Tb2Se3 (Pnma) / HSE06 with spin-orbit coupling where it matters, averaged at 300 K, over all directions (remark: without spin-orbit coupling) / average hole effective mass (HSE06): 0.57 m₀
Li₃ZnGa₆ (R-3m), (10-14)-oriented surface / r2SCAN+rVV10 / surface energy γ: 0.73 J/m2
Pr₃Co₂Sn₇ (Cmmm) / r2SCAN meta-GGA / bulk modulus K: 79 GPa
pyrochlore Y2Ti2O7 (Fd-3m) / HSE06 hybrid DFT / theoretical Eg^dir: 4.52 eV / theoretical SOC-corrected band gap: 4.50 eV
Ni₃P₂ (C2/m) / RPBE / carbon adsorption energy calculated with the RPBE functional: 3.177 eV / CH₃ adsorption energy (RPBE): 0.71 eV / RPBE adsorption energy of C relative to that of CH₃: 2.47 eV
LiCuAl₂Te₄ (I-4) / HSE06 hybrid DFT / theoretical bandgap: 2.55 eV
Ba₃In₂O₆ (I4/mmm), (0 0 1)-oriented surface / r2SCAN meta-GGA / CO adsorption energy at a metal or metalloid cation site: -0.25 eV
InAsTe₃ (Cm) / r2SCAN meta-GGA / volume per atom: 36.8 Å3/atom
Cr₂Rh₂C (R-3m) / r2SCAN meta-GGA / mass density: 9.43 g/cc / energy relative to competing phases: 90 meV/atom / crystal binding energy relative to isolated atoms: 5.12 eV per atom / total density of states (TDOS) at EF: 0.72 per eV per atom
Bi₄As₃Se (Pm), (2 0 -1)-oriented surface / r2SCAN+rVV10 / surface energy γ: 0.44 J/m2
Mg₂Si₂AsP₃ (C2) / r2SCAN+rVV10 / volume per atom: 21.3 Å3/atom
α-GaGeTe, gap: HSE06, wavelength: 589, thickness: 500 / r2SCAN with independent particles and HSE06's gap / spread in the absorption edge across light polarizations: 0.09 eV / α(589 nm): 6.13 per μm / theoretical maximum solar cell efficiency for a film 500 nm thick: 20.8 % / ion-clamped dielectric constant within the independent-particle approximation (IPA): 9.79
Zr₄AsTe₅ (C2/m) / r2SCAN meta-GGA / shear modulus μ: 19 GPa / Young's modulus: 46 GPa
Zr₂₇Ti₂₆C₅₄Se (P-1), no spin / r2SCAN meta-GGA / mass density: 5.85 g/cc / crystal binding energy relative to isolated atoms: 7.24 eV per atom / total density of states (TDOS) at EF: 0.134 per eV per atom
(SF₆)₇(AsF₆) (Im-3m) / rev-vdW-DF2 / formation energy: -1.77 eV per atom
TbFeAl (Amm2), (1 1 1)-oriented surface / r2SCAN meta-GGA / surface energy γ: 1.49 J/m2